the Bethe-Salpeter equation (on r²SCAN's bands) gives Ca8Nb7VO24(O2)4 (space group P1) a lowest singlet exciton binding energy from the Bethe–Salpeter equation of 1.626 eV, a total oscillator strength f_tot of the first bright exciton of 0.16 per nm³, a lowest bright exciton oscillator strength for optimally polarised light of 0.5 per nm³ and an exciton singlet–triplet splitting of 612.9 meV.
the Bethe-Salpeter equation (on r²SCAN's bands) predicts that SbBr3 (space group Pnma) (gap: HSE06) has a lowest singlet exciton binding energy from the Bethe–Salpeter equation of 0.711 eV, an energy of the first bright exciton relative to the lowest singlet exciton of 0.000 meV, an energy difference ΔE between the first non-dark singlet state and the lowest singlet state of 0.000 meV, a total oscillator strength f_tot of the first bright exciton of 0.19 per nm³, a lowest bright exciton oscillator strength for optimally polarised light of 0.6 per nm³ and an exciton singlet–triplet splitting of 536.6 meV.
the Bethe-Salpeter equation (on r²SCAN's bands) gives LuInO3 (space group P63cm) (gap: HSE06) a lowest singlet exciton binding energy from the Bethe–Salpeter equation of 0.260 eV, an energy of the first bright exciton relative to the lowest singlet exciton of 58 meV, an energy difference ΔE between the first non-dark singlet state and the lowest singlet state of 58 meV, a total oscillator strength f_tot of the first bright exciton of 0.48 per nm³, a lowest bright exciton oscillator strength for optimally polarised light of 0.7 per nm³ and an exciton singlet–triplet splitting of 11.4 meV.